r2SCAN+U predicts that rhombohedral Lu2CuFeO5 (R3m) has a calculated band gap of 1.6 eV. r2SCAN meta-GGA predicts that monoclinic Ca4AuSb3 (P21/m) has a calculated band gap of 0.8 eV. r2SCAN meta-GGA gives hexagonal SrTi2H6 (P63/mmc) a calculated band gap of 0.0 eV. r2SCAN+rVV10 gives orthorhombic Y2TaTe5 (Pnma) a calculated band gap of 0.0 eV. HSE06 hybrid DFT predicts that rhombohedral BC6N (R3m) has a calculated band gap of 5.0 eV. HSE06 hybrid DFT predicts that monoclinic YBe[BO3(OH)](OH) (P21/c) has a calculated band gap of 6.6 eV. HSE06 hybrid DFT predicts that orthorhombic Ag4WO5 (Cmcm) has a calculated band gap of 2.1 eV. r2SCAN0 gives monoclinic Li2Ca2NdYF12 (C2) (remark: 4f levels left out) a calculated band gap of 10.6 eV. r2SCAN+U+rVV10 gives triclinic CrSnSeO4 (P1) a calculated band gap of 0.2 eV. r2SCAN+rVV10 predicts that monoclinic LaCoThS5 (Cc) has a calculated band gap of 0.6 eV. HSE06 hybrid DFT predicts that beta-boracite (Mg3B7O13Cl) has a calculated band gap of 8.0 eV. HSE06 hybrid DFT predicts that BiInO3 (Pna21) has a calculated band gap of 4.2 eV. r2SCAN meta-GGA gives orthorhombic HfMnNiZn2Ge4 (Pmm2) a calculated band gap of 0.0 eV. r2SCAN meta-GGA gives chalcopyrite BeCN2 a calculated band gap of 4.4 eV. HSE06 hybrid DFT predicts that hexagonal LiMnP (P-62m) has a calculated band gap of 0.2 eV. r2SCAN meta-GGA predicts that tetragonal BiMnO4 (I41/amd) has a calculated band gap of 1.1 eV. HSE06 hybrid DFT gives monoclinic Li2AgSiO4 (C2/c) a calculated band gap of 2.0 eV. r2SCAN+rVV10 gives monoclinic Cr2MnAs2 (C2/m) a calculated band gap of 0.0 eV. HSE06 hybrid DFT predicts that ferroelectric LiTaO3 has a calculated band gap of 5.4 eV. Experimentally, it has a band gap of 4.7 eV. HSE06 hybrid DFT gives trigonal PbGe2O6 (P321) a calculated band gap of 1.9 eV. DD-r2SCANH gives monoclinic AlBO3 (C2/c) a calculated band gap of 10.7 eV. r2SCAN meta-GGA predicts that orthorhombic Mn3Zn2Ge5 (Cmmm) has a calculated band gap of 0.0 eV. HSE06 hybrid DFT predicts that RhF2 (P21/c) has a calculated band gap of 2.6 eV. r2SCAN meta-GGA gives orthorhombic Ca2Sc2O5 (Pnma) a calculated band gap of 4.4 eV.